First-principles data

crystal, case, theory, remark, "standard deviation of the formation energy over sites, charge state +1 [eV]", "standard deviation of the formation energy over sites, charge state -1 [eV]"
N_O in a-InGaZnO4, "Fermi level at the conduction band minimum, against ½N2 and ½O2", r2SCAN, "a learned potential made the glass; not checked against measurements, and a related check on crystals missed", 0.42, 0.21